Simulation summary

We ran HSE06 hybrid DFT on La on Hf's site next to interstitial H in HfZrO4 [Pc] (polar orthorhombic phase, Hf and Zr in alternate (001) planes, charge -1, spin 1/2, about C1 symmetry, nucleus: O with 2 Zr at 2.11 to 2.30 Å and 2 Hf at 2.13 to 2.20 Å, 2.3 Å from the atom with the most spin) (remark: this charge is never the stable one) and found that its principal component of A(¹⁷O) with the smallest absolute value is -3.61 MHz, its ¹⁷O HFC principal value Aii (second largest in magnitude) is -3.98 MHz, its principal component of A(¹⁷O) with the largest absolute value is -13.3 MHz and its core spin-polarisation contribution to A_iso(¹⁷O) is 1.66 MHz.

When F on O's site next to N on O's site in cubic Y2O3 [Ia-3] (charge -1, spin 1/2, about C1 symmetry, nucleus: Y with 6 O at 2.28 to 2.34 Å, 3.84 Å from the atom with the most spin) is calculated with r²SCAN on HSE06 geometries (remark: this charge is never the stable one), the spin density integrated over the atom's Voronoi cell is 0.118 electrons.